Simulation summary

| Compound | Space group | Method | Result |
|---|---|---|---|
| C32H16B2Co2O8 | P-1 | DSH | theoretical band gap 4.3 eV |
| tetragonal WMnFeGa | P$\bar{4}$2m, no. 111 | N12 | energy of formation -0.2 eV/atom |
| orthorhombic Cu$_{3}$In$_{2}$Bi | Amm2, no. 38 | r²SCAN | volume 20 Å³/atom |
| orthorhombic MgHfTiO$_{5}$ | Cmc2$_{1}$, no. 36 | r²SCAN | hole mass (harmonic mean over directions) 1.091 m_e |